DFT results

Calculations on MoCl5 adsorbed on a full inhibitor layer of butanethiol (bound by BuSH → C4H9S* + ½ H2; 5.6 per nm²), less one molecule per cell, on bare copper(110) (1.08 nm² cell, gas at 10 Pa) with transition-state theory on optB88-vdW//r2SCAN+rVV10 (remark: not checked against measurements; it binds more strongly between the inhibitors; the adsorbed precursor is ionized, so this holds only at about one per cell; with estimated vibrations) yield a log10 θeq of the intact molecule at 400 °C, neglecting reactions of -3.2. With transition-state theory on r2SCAN+rVV10, we obtain for MoCl5 adsorbed on a full inhibitor layer of p-toluidine (bound by toluidine → C7H8N* + ½ H2; 5.6 per nm²), less one molecule per cell, on clean (100)-oriented TiN surface (1.78 nm² cell, gas at 10 Pa) (remark: not checked against measurements; each molecule is taken to wait as the bound ion; the adsorbed precursor is ionized, so this holds only at about one per cell; with estimated vibrations) a log10 θeq of the intact molecule at 400 °C, neglecting reactions of -2.8. Calculations on H2O adsorbed on a full inhibitor layer of butylphosphonic acid (bound by BuPO3H2 → PC4H10O3* + ½ H2; 5.4 per nm²) on bare cobalt(0001) (1.47 nm² cell, gas at 10 Pa) with transition-state theory on r2SCAN+rVV10 (remark: this method missed its lab check on layers' densities and losses) yield a log10 θeq of the intact molecule at 250 °C, neglecting reactions of -10.8. With transition-state theory on optB88-vdW//r2SCAN+rVV10, we obtain for RuO4 adsorbed on bare ruthenium(10-10) (0.92 nm² cell, gas at 10 Pa) (remark: not checked against measurements; a bond of the adsorbed molecule is much longer than in the gas; its electronic state is in doubt; r2SCAN+rVV10's magnetism here may be an artefact) a log10 θeq of the intact molecule at 250 °C, neglecting reactions of 0.0. Calculations on B2H6 adsorbed on OH-terminated amorphous HfO2 (6.7 OH nm⁻²) (1.19 nm² cell, gas at 10 Pa) with transition-state theory on rev-vdW-DF2//r2SCAN+rVV10 (remark: not checked against measurements; one patch of a glass that a learned potential made) yield a log10 θeq of the intact molecule at 250 °C, neglecting reactions of -7.0. Calculations on tricarbonyl(trimethylenemethane)ruthenium adsorbed on Si(100)-(2×1):OH,H (one pair per dimer, OH confined to one side of the dimer row) (1.18 nm² cell, gas at 10 Pa) with transition-state theory on r2SCAN+rVV10 (remark: not checked against measurements) yield a log10 θeq of the intact molecule at 250 °C, neglecting reactions of -8.8. Calculations on H2 adsorbed on methylated amorphous SiO2 (a model of SiOCH), with 2.8 Si-CH3 and 1.4 OH per nm², carrying the product of O-H* + Ru(dmpd)2 → O-Ru(dmpd)* + Hdmpd (1.45 nm² cell, gas at 10 Pa) with transition-state theory on r2SCAN+rVV10 (remark: not checked against measurements; one patch of a glass that a learned potential made; the precursor's own reaction is doubtful; the slab may have a lower form) yield a log10 θeq of the intact molecule at 250 °C, neglecting reactions of -5.9. With transition-state theory on rev-vdW-DF2//r2SCAN+rVV10, we obtain for H2O adsorbed on a full inhibitor layer of butanethiol (bound by BuSH + OH* → C4H9S* + H2O; 4.1 per nm²) on OH-terminated a-MoO3 (4.1 OH/nm²) as a model for molybdenum native oxide (1.46 nm² cell, gas at 10 Pa) (remark: r2SCAN+rVV10 missed its lab check on layers' densities and losses; one patch of a glass that a learned potential made) a log10 θeq of the intact molecule at 250 °C, neglecting reactions of -7.9. With transition-state theory on optB88-vdW//r2SCAN+rVV10, we obtain for bis(acetylacetonato)dioxomolybdenum adsorbed on a full inhibitor layer of bis(dimethylamino)dimethylsilane (bound by SiMe2(NMe2)2 + H* → SiC4H12N* + C2H7N; 1.8 per nm²) on OH-terminated amorphous Al2O3 (7.2 OH nm⁻²) (1.11 nm² cell, gas at 10 Pa) (remark: not checked against measurements; crowded by its periodic images; one patch of a glass that a learned potential made; the slab has a lower form; with estimated vibrations) a log10 θeq of the intact molecule at 250 °C, neglecting reactions of -5.6. With transition-state theory on HSE06-D3(BJ)//r2SCAN+rVV10, we obtain for tetrakis(dimethylamido)hafnium adsorbed on Si-H/NH-terminated β-Si3N4(0001) (6.0 and 6.0 nm⁻², respectively) (1.50 nm² cell, gas at 10 Pa) (remark: not checked against measurements) a log10 θeq of the intact molecule at 250 °C, neglecting reactions of -8.3. With transition-state theory on optB88-vdW//r2SCAN+rVV10, we obtain for tris(methylcyclopentadienyl)yttrium adsorbed on a full inhibitor layer of aniline (bound by aniline → C6H6N* + ½ H2; 2.7 per nm²), less one molecule per cell, on bare tungsten(110) (1.48 nm² cell, gas at 10 Pa) (remark: not checked against measurements; with estimated vibrations) a log10 θeq of the intact molecule at 250 °C, neglecting reactions of -0.6. With transition-state theory on rev-vdW-DF2//r2SCAN+rVV10, we obtain for MoCl5 adsorbed on a full inhibitor layer of (dimethylamino)dimethyl(3,3,3-trifluoropropyl)silane (bound by SiMe2(C2H4CF3)(NMe2) → SiC7H15NF3* + ½ H2; 2.0 per nm²), less one molecule per cell, on bare Mo(110) (1.54 nm² cell, gas at 10 Pa) (remark: not checked against measurements; its electronic state is in doubt; with estimated vibrations) a log10 θeq of the intact molecule at 400 °C, neglecting reactions of 0.0. With transition-state theory on HSE06-D3(BJ)//r2SCAN+rVV10, we obtain for bis(dimethylamino)dimethylsilane adsorbed on wz-CoO(0001) with 5.7 bridging OH nm⁻², as a model of the native oxide on cobalt (1.40 nm² cell, gas at 10 Pa) (remark: not checked against measurements; includes a rearrangement of the surface) a log10 θeq of the intact molecule at 250 °C, neglecting reactions of -9.4.